When AlB2-type niobium diboride [P6/mmm] ((112̄0) single crystal, transport along [0001], fully diffuse surface scattering (p = 0)) is calculated with r2SCAN + a Boltzmann size-effect model (remark: not checked against measurements; its bulk resistivity comes from a calculation that missed its lab check), the square-wire resistivity at 295 K and 5 nm linewidth is 21.9 μΩ-cm, the square-wire resistivity at 295 K and 10 nm linewidth is 15.5 μΩ-cm and the square-wire resistivity at 295 K and 20 nm linewidth is 12.3 μΩ-cm.